DFT results

Calculations on hexagonal WO3 (space group P6/mmm) (+1% biaxial strain in the (11-20) plane) with LAK (remark: doubtful) yield a hole effective mass (harmonic mean over directions) of 1.830 m_0.
Calculations on AgCa<sub>2</sub> (space group I4/mmm, #139) with r2SCAN yield a density of electronic states g(E) within roughly 0.2 eV on either side of the Fermi level of 0.854 states/eV per atom, an average Fermi velocity of 4.561 10⁵ m/s and a ΔE (vs. I4/mcm phase) of 17.22 meV/atom.
Calculations on Ga<sub>2</sub>Al<sub>4</sub>IrCe (space group P4/mmm, #123) (strained +2.25% in shear between [110] and [001]) with r2SCAN+SOC yield a density of electronic states g(E) within roughly 0.2 eV on either side of the Fermi level of 0.835 states/eV per atom.
With MACE-MPA-0 (machine-learned potential), we obtain for YZnAsO (space group P4/nmm) an isotropic shear modulus μ (Hill approximation) of 37.40 GPa, a Young's modulus (Voigt–Reuss–Hill average) of 98.53 GPa, an elastic stiffness coefficient c<sub>11</sub> of 170.2 GPa, an elastic stiffness coefficient c<sub>12</sub> of 48.86 GPa, an elastic stiffness coefficient c<sub>13</sub> of 56.34 GPa and an elastic stiffness coefficient c<sub>33</sub> of 146.5 GPa.
Calculations on ZnCaAs (space group C2/m, #12) with PBEsol yield a hole effective mass (harmonic mean over directions) of 0.650 m_0, an isotropic shear modulus μ (Hill approximation) of 27.00 GPa, a Young's modulus (Voigt–Reuss–Hill average) of 69.79 GPa, a VRH Poisson's ratio of 0.293 and a longitudinal wave velocity of the polycrystalline aggregate of 4.509 km s⁻¹.
With SCAN, we obtain for Cs2KGaF6 (space group Fm-3m) a calculated energy band gap of 7.23 eV.
With PBEsol, we obtain for CoNi2Ga (space group P4/mmm) (-1% biaxial strain in the (001) plane) a V/N of 10.9 Å³/atom.
With WC, we obtain for Chevrel-phase Mo<sub>3</sub>S<sub>4</sub> (remark: doubtful: it includes the strain energy of another functional's geometry) an E<sub>f</sub> of -0.88 eV atom⁻¹.
With r2SCAN+SOC, we obtain for Zn<sub>2</sub>BaSi (space group Pmmn, #59) an E<sub>f</sub> of -0.22 eV atom⁻¹.
With optB88-vdW, we obtain for Al<sub>4</sub>Cu<sub>3</sub>Ru (space group P4/mmm, #123) a density of electronic states g(E) within roughly 0.2 eV on either side of the Fermi level of 0.266 states/eV per atom.
With MACE-MPA-0 (machine-learned potential), we obtain for BiRuPb<sub>2</sub>O<sub>6</sub> (space group Fm-3m, #225) an E<sub>f</sub> of -1.07 eV atom⁻¹.
With OFR2, we obtain for PbBa<sub>3</sub>O<sub>5</sub> (space group P-43m, #215) a V/N of 20.8 Å³/atom.